Compound	Symmetry	System	Functional	Remark	b(⁹¹Zr) (axial hf coupling, A∥ = a + 2b) [MHz]
monoclinic zirconium(IV) oxide	P21/c, No. 14	substitutional La impurity at the Zr site neighboring a substitutional Nb impurity at the Zr site, charge +1, spin 1/2, about C1 symmetry, nucleus: Zr with 7 O at 2.03 to 2.26 Å, 2.26 Å from the atom with the most spin	r²SCAN on HSE06 geometries	a lower, rearranged state exists; the isotropic part lacks core polarization; in a test radical the isotropic part was over 25% off the all-electron value	0.24